Simulation summary

[r²SCAN+rVV10] NbKBr₆ [Cm, no. 8]: computed smallest direct band-gap energy E_g,dir = 1.71 eV